When ScTiPt [P-62m] is calculated with PET-OMat-S (machine-learned potential), the E_f is -0.85 eV atom⁻¹.

When ordered Ba0.25Sr0.75AuSi [#12] is calculated with r²SCAN, the E_f is -0.69 eV atom⁻¹.

When Ni7Ga [I4/mmm] is calculated with r²SCAN (remark: doubtful), the E_f is -0.12 eV atom⁻¹.

When NaSbV4O12 [#2] is calculated with WC (remark: doubtful: it includes the strain energy of another functional's geometry), the E_f is -2.15 eV atom⁻¹.

We ran r²SCAN on ordered Cs2SnCl2I0.5Br1.5 [#38] and found that its E_f is -1.71 eV atom⁻¹.

We ran r²SCAN on La2InO2 [#139] and found that its E_f is -2.68 eV atom⁻¹.

We ran PET-OMat-S (machine-learned potential) on CsNa2P [#59] and found that its E_f is -0.29 eV atom⁻¹.

We ran HSE06 on Au2ZnGa3 [P42/mcm] (remark: doubtful: it includes the strain energy of another functional's geometry) and found that its E_f is -0.21 eV atom⁻¹.

When Co2VSi2 [I4/mmm] is calculated with r²SCAN (remark: doubtful: a missing or small moment may come from starting with too little spin, or none), the E_f is -0.26 eV atom⁻¹.

When WMo2NbSe8 [#156] is calculated with LDA (remark: doubtful: it includes the strain energy of another functional's geometry), the E_f is -0.68 eV atom⁻¹.

We ran PET-OMAD-S (machine-learned potential) on Li2SiSe3 [#36] and found that its E_f is -0.86 eV atom⁻¹.

We ran r²SCAN on BaTaO3 [Pm-3m] and found that its E_f is -3.18 eV atom⁻¹.

We ran PBE+U on Sm2MnTiO6 [#14] and found that its E_f is -3.44 eV atom⁻¹.

When Fe3Co2Pt [#164] is calculated with PBEsol, the E_f is -0.01 eV atom⁻¹.

When Ga4AlB3Sb8 [#25] is calculated with BLYP (remark: doubtful: it includes the strain energy of another functional's geometry), the E_f is 0.14 eV atom⁻¹.

When MoMnAs [P4/nmm] is calculated with revTPSS (remark: not the ground state; doubtful), the E_f is -0.09 eV atom⁻¹.

We ran PET-MAD-S 1.6 (machine-learned potential) on MgBeZn4S6 [#8] and found that its E_f is -1.15 eV atom⁻¹.

When Pb2HgTe2Cl2 [C2/m] is calculated with PBEsol, the E_f is -0.52 eV atom⁻¹.

When ScTe4 [#124] is calculated with PBEsol, the E_f is -0.59 eV atom⁻¹.

We ran r²SCAN on Ba3NiO4 [#167] and found that its E_f is -2.42 eV atom⁻¹.

When SrCu3InS4 [#40] is calculated with PBEsol, the E_f is -0.75 eV atom⁻¹.

We ran SevenNet-l3i5 (machine-learned potential) on Mg4HfGeO8 [#12] and found that its E_f is -2.64 eV atom⁻¹.

When ScIrPdB2 [#119] is calculated with MACE-MPA-0 (machine-learned potential), the E_f is -0.56 eV atom⁻¹.

When Mg2AlO4 [#139] is calculated with RPA@r2SCAN, the E_f is -2.50 eV atom⁻¹.

When KYIn2Cl6 [R3] is calculated with r2SCAN-L (remark: doubtful: it includes the strain energy of another functional's geometry), the E_f is -1.85 eV atom⁻¹.

When Ta5C4N [#166] is calculated with LDA (remark: doubtful: it includes the strain energy of another functional's geometry), the E_f is -0.79 eV atom⁻¹.

When NbRu2Al3 [#123] is calculated with PBEsol, the E_f is -0.53 eV atom⁻¹.

We ran r²SCAN on BAl4As4Sb [#119] and found that its E_f is -0.27 eV atom⁻¹.

We ran GAM on In4Al2SbAs5 [#156] and found that its E_f is 0.06 eV atom⁻¹.

When BaZnPb2 [#139] is calculated with r²SCAN, the E_f is -0.32 eV atom⁻¹.

We ran r²SCAN on PtMoO4 [#13] and found that its E_f is -1.36 eV atom⁻¹.

When TaWPtS6 [#8] is calculated with LDA (remark: doubtful: it includes the strain energy of another functional's geometry), the E_f is -0.87 eV atom⁻¹.